Calculated properties

crystal; space group; case; theory; typical d_NN(B–B) [Å]; typical distance d(B–C) to the closest C atom [Å]; typical distance d(B–W) to the closest W atom [Å]; typical d_NN(C–C) [Å]; typical distance d(C–W) to the closest W atom [Å]; typical d_NN(W–W) [Å]
CW; P-6m2; B randomly substituted for C, concentration 6% on the carbon sublattice, 2.9 per 100 sites overall; DFT-PBEsol; 5.19; 2.83; 2.20; 2.83; 2.19; 2.83